{"formula": "La on Si's site near the interface of SiO2 on Si0.75Ge0.25(001) strained to Si", "case": "1.7 Å into the amorphous SiO2 from interface 1, at a site bonded to 4 O", "xc": "TASK", "remark": "one site in one model; shallow levels aren't counted", "thermodynamically stable charge state for all Fermi levels in the Si0.75Ge0.25 gap [e]": -1}